Zr₂Hf₃S₄Se₆ [Cm, No. 8], free-standing 2D crystal, 1L; sX-LDA (remark: doubtful); conduction band minimum below the vacuum level: 5.38 eV
VRbBr₃, (10-10)-oriented film, thickness ≈ 13 Å; GGA-PBEsol; conduction band minimum below the vacuum level: 2.42 eV
Ga₂TeS [C2/m, No. 12], free-standing 2D crystal, 1L; HISS; conduction band minimum below the vacuum level: 3.81 eV
ZrCu₄S₄ [I-42m, No. 121], (001)-oriented surface, t_film = 10.7 Å; GGA-PBEsol; conduction band minimum below the vacuum level: 4.74 eV